{"compound": "zinc blende AlN with Hf on 4.17% of the cation sites and C on 4.17% of the anion sites", "system": "stress-free, one quasi-random Al46Hf2C2N46 cell", "method": "HSE06 on r2SCAN+rVV10 geometries", "remark": "not checked against measurements", "ΔE vs. wurtzite (B4) [meV per formula unit]": 65.0}
{"compound": "molybdenum", "space_group": "#229", "system": "Si on a lattice site", "method": "r²SCAN", "relaxation volume in a 216-site supercell [Å3]": -3.6, "nearest defect atom–Mo distance [angstrom]": 2.74, "net atomic charge of the Si defect atom from Bader analysis [e]": -0.56}
{"compound": "Sr₃Ti₂O₇ (Ruddlesden-Popper)", "system": "(001)-oriented film under +0.5% biaxial strain, space group I4/mmm, axes of the ideal Ruddlesden-Popper cell with a ≤ b", "method": "r2SCAN+rVV10", "remark": "this method missed its lab check; r2SCAN+rVV10 missed a lab check of how strain shifts anatase's soft mode", "soft-mode frequency ωs in the a direction [cm⁻¹]": 86, "soft TO mode frequency for E ∥ b [cm⁻¹]": 86, "c-axis soft-mode frequency [cm⁻¹]": 199, "relative weight of the soft mode in the phonon part of the permittivity (E ∥ a)": 0.41, "soft-mode fraction of the ionic dielectric tensor component ε_ion,bb": 0.41, "soft-mode fraction of the ionic dielectric constant along c": 0.30}
{"compound": "amorphous SiO2 with 4.1 OH per nm²", "system": "pentakis(dimethylamido)tantalum adsorbed on a full inhibitor layer of acetic acid (bound by AcOH + OH* → C2H3O2* + H2O; 3.4 per nm²), less one molecule per cell,, 1.45 nm² cell", "method": "r2SCAN+rVV10", "remark": "not checked against measurements; one patch of a glass that a learned potential made; the slab has a lower form", "ΔE_ads for the molecularly adsorbed state (negative = stable) [eV]": -0.81}
{"compound": "reduced-density amorphous InGaZnO₄ (ρ = 5.24 g cm⁻³)", "system": "O atom (bonded to 1 In and 2 Ga; 3.61 Å from the defect) at an O vacancy holding one H (charge +1; as H on metal; the missing O was bonded to 2 In and 1 Zn; nearest metals In at 2.0 Å, In at 2.1 Å, Zn at 2.2 Å, Zn at 3.1 Å and Ga at 3.2 Å)", "method": "r²SCAN", "remark": "such values missed their lab check; a learned potential made the glass", "NQCC C_Q for ¹⁷O [MHz]": 3.64, "asymmetry parameter η of the electric field gradient tensor": 0.23}
{"compound": "amorphous Ga-Zn oxide (Ga:Zn = 5:1)", "system": "O atom (bonded to 2 Ga and 1 Zn; 3.08 Å from the defect) at an O vacancy holding two H (charge 0; as two H on metals; the missing O was bonded to 2 Ga and 2 Zn; nearest metals Zn at 1.8 Å, Ga at 2.0 Å, Ga at 2.1 Å, Zn at 2.3 Å and Ga at 3.3 Å)", "method": "r²SCAN", "remark": "not checked against measurements; a learned potential made the glass; with the core hole its sign may differ", "initial-state O 1s binding energy relative to the average for oxygen in the defect-free film [eV]": -0.32, "initial-state contribution to the O 1s binding energy shift, referenced to the same atom with no defect present [eV]": 0.14}
{"compound": "(0001) surface of LaF₃", "system": "top La atom (originally bonded to 9 F) carrying 1 OiPr (the surface has 1 F fewer), 1.33 nm² surface cell", "method": "r2SCAN+rVV10", "Bader charge q of the lanthanum atom [e]": 2.38, "total net charge on the ligands (Bader) [e]": -0.71, "Δz of the La atom (positive outward) [angstrom]": 0.04, "length of the shortest bond between La and a surface atom [angstrom]": 2.43, "number of remaining La–surface bonds": 8}
{"compound": "titanium aluminide", "space_group": "#123", "system": "(111) superlattice intrinsic stacking fault, fault vector 1/6[112̄], 2% in-plane biaxial tensile strain", "method": "r²SCAN", "remark": "rough", "expansion normal to the fault plane [angstrom]": -0.04}
{"compound": "amorphous In-Ga-Zn oxide (In:Ga:Zn = 2:3:1)", "system": "O atom (bonded to 1 In and 2 Ga at 1.88 to 2.17 Å), defect-free, quenched sample 2", "method": "LAK on r2SCAN geometries", "remark": "such values missed their lab check; a learned potential made the glass", "NQCC C_Q for ¹⁷O [MHz]": 4.56}
{"compound": "step in which adsorbed CH₃C(C)C(C)CH₃ and adsorbed O react to give adsorbed CH₃C(C)C(C)CH₂ and adsorbed OH on Ru(101̄1)", "method": "harmonic transition-state theory on r2SCAN+rVV10//rev-vdW-DF2", "remark": "the same calculation in rev-vdW-DF2 missed its lab check on barriers", "200 °C forward rate constant per site at unit coverages, log10(k/s⁻¹)": 1.5, "300 °C forward rate constant per site at unit coverages, log10(k/s⁻¹)": 3.4, "400 °C forward rate constant per site at unit coverages, log10(k/s⁻¹)": 4.7, "300 °C reverse rate constant per site at unit coverages, log10(k/s⁻¹)": 8.8}
{"compound": "In-Ga-Zn oxide (amorphous, 1:2:1 metal atomic ratio)", "system": "O atom (neighbours Ga at 1.88 Å (which has 4 O), Zn at 2.03 Å (4 O), Zn at 2.05 Å (4 O); 3.58 Å from the defect) at an O vacancy (charge +2; the missing O was bonded to 1 In and 2 Ga; nearest metals In at 1.8 Å, Ga at 2.1 Å, Ga at 2.9 Å, Zn at 3.2 Å and Ga at 3.3 Å)", "method": "LAK with a full core hole on r2SCAN geometries", "remark": "such values missed their lab check; a learned potential made the glass", "E_onset(with defect) − E_onset(without defect) for the same atom's O K-edge absorption [eV]": 0.03, "O K-edge absorption centroid shift relative to the same atom without the defect [eV]": -0.61}
{"compound": "amorphous Al₂O₃ surface bearing 7.2 OH groups per nm²", "system": "reaction O-[C4H12NSi]* + MoCp2H2 → O-MoH(C5H5)2* + [C4H12NSi]H (MoCp2H2 = bis(cyclopentadienyl)dihydridomolybdenum) at a full inhibitor layer of bis(dimethylamino)dimethylsilane (bound by SiMe2(NMe2)2 + H* → SiC4H12N* + C2H7N; 1.8 per nm²), 1.11 nm² periodic slab, gas held at 10 Pa", "method": "transition-state theory on ωB97M-V//r2SCAN+rVV10", "remark": "not checked against measurements; from a constrained structure, not a true saddle; one patch of a glass that a learned potential made; the slab has a lower form; the true top may be higher; with estimated vibrations", "common logarithm of the forward reaction rate coefficient (per second, from the adsorbed state) at 250 °C": -14.0}
{"compound": "2H-WSe2", "space_group": "P63/mmc", "system": "Re on W's site", "method": "G₀W₀@r2SCAN + r2SCAN+rVV10 relaxation energies", "remark": "spin-orbit coupling matters here, and is left out; less sure for a partly filled d or f shell; not converged with the cell's size; not checked against measurements", "(0/+1) CTL above the VBM [eV]": 1.04}
{"compound": "aqueous conversion of [CrCl(H2O)4]⁺ (square pyramidal, quintet) to [CrCl(H2O)5]⁺ (octahedral, quintet)", "system": "balanced with H2O(l)", "method": "ωB97M-V/SMD//B3LYP-D4 with 12 explicit outer waters and a learned potential's vibrations", "remark": "not checked against measurements; unsure by about 10 kJ/mol", "change in standard Gibbs free energy at 25 °C [kJ/mol]": 6.0}
{"compound": "Sn in place of one Co atom in the top plane of the Co/Si-terminated CoSi2(110) surface", "system": "Sn relaxes off the site", "method": "rev-vdW-DF2", "Sn height above the topmost atoms of the clean surface [angstrom]": 1.02, "shift of Sn from its lattice site [angstrom]": 1.02, "nearest Sn–Si separation [angstrom]": 2.81, "AIM atomic charge q_Sn [e]": 0.25, "largest host-lattice atomic displacement u_max [angstrom]": 0.36}
{"compound": "the aqueous cleavage of the Si-N bond of Si(NH2)(OH)2-N(SiH3)2 (a cluster model of silicon nitride) by HF2⁻", "system": "3 further explicit waters, etchant at 1 mol/L, associative path", "method": "r2SCAN-D4/SMD//B3LYP-D4", "remark": "this method missed its lab check", "G(reactant complex) − G(separated reactants) at 25 °C [kJ/mol]": -6.3, "Gibbs energy of activation Δ‡G for TS1 measured from the isolated reactants (formation of the Si-F bond, 25 °C) [kJ/mol]": 29.8, "free energy of intermediate 1 (adduct) at 25 °C with respect to the separated reactants [kJ/mol]": -18.7, "Gibbs free energy of TS2 (Si–F bond formation) relative to the separated reactants at 25 °C [kJ/mol]": 9.0, "relative Gibbs energy of the adduct INT2 (25 °C, separated reactants as zero) [kJ/mol]": -28.2, "Int3 adduct free energy vs. free reactants (25 °C) [kJ/mol]": 24.2}